DFT results

Compound & Symmetry & Method & Adsorption energy of atomic hydrogen at the GGA-RPBE level [eV] & OH adsorption energy (RPBE) [eV] & Relative adsorption energy E_ad(H) − E_ad(OH) at the RPBE level [eV] \\
\hline
(010)-oriented orthorhombic CuS₂ surface & Pnnm, #58 & RPBE & 0.24 & 1.21 & -0.97 \\